formula & space group & theory & static dielectric constant κ \\
\hline
CsClO₃ (caesium chlorate) & No. 160 & DFT (r2SCAN) & 5.3 \\
Sr₂PdTiO₆ & No. 148 & DFT (r2SCAN) & 103.6 \\
KF₅ & No. 44 & r²SCAN+rVV10 & 10.8 \\
Ba₂Sr₂Ti₃GeO₁₂ & No. 224 & DFT (r2SCAN) & 198.1 \\